Benchmark for L12 TiRh3

### Density
| source | value | notes |
|---|---|---|
| PBEsol | 10.8 g/cm³ | calculated |
| r2SCAN | 10.62 g/cm³ | calculated |
| PBE | 10.39 g/cm³ | calculated |
| measured | 10.51 g/cm³ | - |

### Band gap
| source | value | notes |
|---|---|---|
| OFR2 | 0.00 eV | calculated |
| HISS+SOC | 0.00 eV | calculated |
| HSE06 | 0.00 eV | calculated |
| LDA | 0.00 eV | calculated |
| MS2 | 0.00 eV | calculated |
| HSE03 | 0.00 eV | calculated |
| PBEsol | 0.00 eV | calculated |
| AM05 | 0.00 eV | calculated |
| r2SCAN+SOC | 0.00 eV | calculated |
| GAM | 0.00 eV | calculated |
| rMS-RPBEl | 0.00 eV | calculated |
| PBEsol+DMFT | 0.00 eV | calculated |
| r2SCAN | 0.00 eV | calculated |
| PBE | 0.00 eV | calculated |
| measured | 0 eV | a metal, no gap |

### Debye temperature
| source | value | notes |
|---|---|---|
| OFR2 | 495 K | calculated |
| HSE06 | 524 K | calculated |
| rev-vdW-DF2 | 487 K | calculated |
| PBE | 476.8 K | calculated |
| LDA | 512 K | calculated |
| revPBE | 469 K | calculated |
| PBE0 | 536 K | calculated |
| r2SCAN | 495 K | calculated |
| optB86b-vdW | 489 K | calculated |
| PBEsol | 500.1 K | calculated |
| vdW-DF-cx | 497 K | calculated |
| BLYP | 444 K | calculated |
| r2SCAN+D4 | 501 K | calculated |
| revPBE+D3 | 512 K | calculated |
| measured | 526 K | calorimetric |